Calculated properties

compound & case & method & ground-state QTAIM charge of Ru [e] & Bader charge of Ru with the core hole (hole charge included) [e] \\
\hline
(0001) face of ruthenium with 25% of its hcp hollows filled by oxygen in a 2×2 superstructure & surface Ru atom (bonded to O and 9 Ru, and to O of the adsorbate; 1.1 Å below the adsorbate-free surface's top heavy atom; one of 2 alike) beside intact adsorbed hexafluoroacetylacetone (enol), adsorbed at an areal density of 0.99/nm² & r2SCAN on r2SCAN+rVV10 geometries & 0.39 & 0.06 \\